Computed values

[DFT-r2SCAN] CaF5Sb in C2/c: mean Bader basin volume (Ca) = 12.1 Å³, mean Bader basin volume (Sb) = 19.8 Å³, mean Bader basin volume (F) = 17.6 Å³
[r²SCAN+rVV10] Ba4BrGaI2 in P2/m: mean Bader basin volume (Ba) = 32.4 Å³, mean Bader basin volume (Ga) = 52.7 Å³, mean Bader basin volume (I) = 53.2 Å³, mean Bader basin volume (Br) = 40.8 Å³
[DFT-r2SCAN] Ba3Ga4Mg7 in C2/m: mean Bader basin volume (Ba) = 29.4 Å³, mean Bader basin volume (Mg) = 13.9 Å³, mean Bader basin volume (Ga) = 48.0 Å³
[DFT-r2SCAN] LaPdZn in P63/mmc: mean Bader basin volume (La) = 22.7 Å³, mean Bader basin volume (Pd) = 26.1 Å³, mean Bader basin volume (Zn) = 18.8 Å³
[DFT-r2SCAN] Ag2PdF7 in C2/c: mean Bader basin volume (Ag) = 19.9 Å³, mean Bader basin volume (Pd) = 10.7 Å³, mean Bader basin volume (F) = 14.1 Å³
[DFT-r2SCAN] GeLa2Ni2 in C2/c: mean Bader basin volume (La) = 21.8 Å³, mean Bader basin volume (Ni) = 17.1 Å³, mean Bader basin volume (Ge) = 23.1 Å³
[DFT-r2SCAN] LaSc8 in I4/mmm: mean Bader basin volume (La) = 34.1 Å³, mean Bader basin volume (Sc) = 25.2 Å³
[DFT-r2SCAN] La2ThRe2N6 in I4/mmm: mean Bader basin volume (La) = 18.8 Å³, mean Bader basin volume (Th) = 17.2 Å³, mean Bader basin volume (Re) = 12.8 Å³, mean Bader basin volume (N) = 12.2 Å³
[DFT-r2SCAN] CoMnRuV in F-43m: mean Bader basin volume (V) = 9.6 Å³, mean Bader basin volume (Mn) = 10.6 Å³, mean Bader basin volume (Co) = 13.0 Å³, mean Bader basin volume (Ru) = 17.9 Å³
[r²SCAN+rVV10] C12H12BrPS in P-1: mean Bader basin volume (C) = 11.4 Å³, mean Bader basin volume (H) = 6.6 Å³, mean Bader basin volume (P) = 7.0 Å³, mean Bader basin volume (S) = 36.5 Å³, mean Bader basin volume (Br) = 35.7 Å³
[DFT-r2SCAN] As4Hf2NiPd3Zr in Pm: mean Bader basin volume (Hf) = 13.7 Å³, mean Bader basin volume (Zr) = 13.8 Å³, mean Bader basin volume (Ni) = 13.0 Å³, mean Bader basin volume (Pd) = 18.3 Å³, mean Bader basin volume (As) = 21.0 Å³
[DFT-r2SCAN] CaO6TeTi in P-31c: mean Bader basin volume (Ca) = 12.4 Å³, mean Bader basin volume (Ti) = 6.8 Å³, mean Bader basin volume (Te) = 8.4 Å³, mean Bader basin volume (O) = 14.6 Å³
[DFT-r2SCAN] Y2Zn3Al in Cm: mean Bader basin volume (Y) = 16.8 Å³, mean Bader basin volume (Zn) = 22.3 Å³, mean Bader basin volume (Al) = 19.6 Å³
[DFT-r2SCAN] Hf2N4NiSr in Cmcm: mean Bader basin volume (Sr) = 15.8 Å³, mean Bader basin volume (Ni) = 9.4 Å³, mean Bader basin volume (Hf) = 10.8 Å³, mean Bader basin volume (N) = 13.7 Å³
[DFT-r2SCAN] Ir2Zn in Cm: mean Bader basin volume (Ir) = 15.8 Å³, mean Bader basin volume (Zn) = 10.3 Å³
[r²SCAN+rVV10] AgCl2SSb in Cmcm: mean Bader basin volume (Ag) = 20.3 Å³, mean Bader basin volume (Sb) = 20.7 Å³, mean Bader basin volume (S) = 24.2 Å³, mean Bader basin volume (Cl) = 25.9 Å³
[r²SCAN+rVV10] C24H32CuN4O6 in P-1: mean Bader basin volume (N) = 13.6 Å³, mean Bader basin volume (H) = 5.8 Å³, mean Bader basin volume (Cu) = 11.7 Å³, mean Bader basin volume (C) = 9.1 Å³, mean Bader basin volume (O) = 17.5 Å³
[r²SCAN+rVV10] Br4Cl8K6Pd3 in Amm2: mean Bader basin volume (K) = 20.5 Å³, mean Bader basin volume (Pd) = 21.7 Å³, mean Bader basin volume (Br) = 36.8 Å³, mean Bader basin volume (Cl) = 30.8 Å³
[DFT-r2SCAN] Nb14RhTa in P4/mmm: mean Bader basin volume (Ta) = 18.9 Å³, mean Bader basin volume (Nb) = 17.4 Å³, mean Bader basin volume (Rh) = 20.9 Å³
[DFT-r2SCAN] Na4PaU3N8 in R-3m: mean Bader basin volume (Na) = 9.1 Å³, mean Bader basin volume (Pa) = 17.4 Å³, mean Bader basin volume (U) = 17.1 Å³, mean Bader basin volume (N) = 17.2 Å³
[r²SCAN+U] NiO12P3SrTi in R3: mean Bader basin volume (Sr) = 18.4 Å³, mean Bader basin volume (Ni) = 7.8 Å³, mean Bader basin volume (Ti) = 6.8 Å³, mean Bader basin volume (P) = 2.8 Å³, mean Bader basin volume (O) = 15.2 Å³
[DFT-r2SCAN] KLiYF5 (potassium lithium yttrium fluoride) in P2_1/c: mean Bader basin volume (K) = 18.8 Å³, mean Bader basin volume (Li) = 3.0 Å³, mean Bader basin volume (Y) = 11.6 Å³, mean Bader basin volume (F) = 15.2 Å³
[DFT-r2SCAN] LiPrGe2 in Pnma: mean Bader basin volume (Li) = 3.6 Å³, mean Bader basin volume (Pr) = 22.6 Å³, mean Bader basin volume (Ge) = 28.9 Å³
[r²SCAN+rVV10] Rb2Sr2NpS6 in C2/m: mean Bader basin volume (Rb) = 29.1 Å³, mean Bader basin volume (Sr) = 19.1 Å³, mean Bader basin volume (Np) = 17.3 Å³, mean Bader basin volume (S) = 35.4 Å³
[DFT-r2SCAN] MoPdPt4 in C2/m: mean Bader basin volume (Mo) = 12.5 Å³, mean Bader basin volume (Pd) = 13.8 Å³, mean Bader basin volume (Pt) = 16.1 Å³
[r²SCAN+rVV10] Pd2RbTe3 in R-3m: mean Bader basin volume (Rb) = 28.7 Å³, mean Bader basin volume (Pd) = 21.0 Å³, mean Bader basin volume (Te) = 37.4 Å³
[r²SCAN+rVV10] Ge3Te2Se in P3m1: mean Bader basin volume (Ge) = 20.2 Å³, mean Bader basin volume (Te) = 32.6 Å³, mean Bader basin volume (Se) = 27.8 Å³
[DFT-r2SCAN] CsNOTi in Pca2_1: mean Bader basin volume (Cs) = 32.9 Å³, mean Bader basin volume (Ti) = 8.7 Å³, mean Bader basin volume (O) = 17.4 Å³, mean Bader basin volume (N) = 17.7 Å³
[DFT-r2SCAN] O6PaRb3Sr2 in C2/m: mean Bader basin volume (Rb) = 24.9 Å³, mean Bader basin volume (Sr) = 17.4 Å³, mean Bader basin volume (Pa) = 16.1 Å³, mean Bader basin volume (O) = 17.0 Å³
[r²SCAN+rVV10] C22H26O6S in Amm2: mean Bader basin volume (C) = 10.8 Å³, mean Bader basin volume (H) = 5.8 Å³, mean Bader basin volume (O) = 18.0 Å³, mean Bader basin volume (S) = 7.0 Å³
[DFT-r2SCAN] Ni2Ga in P63/mmc: mean Bader basin volume (Ni) = 11.5 Å³, mean Bader basin volume (Ga) = 11.4 Å³
[DFT-r2SCAN] ZnSnGe2O6 in C2/c: mean Bader basin volume (Zn) = 11.1 Å³, mean Bader basin volume (Sn) = 23.0 Å³, mean Bader basin volume (Ge) = 8.0 Å³, mean Bader basin volume (O) = 16.0 Å³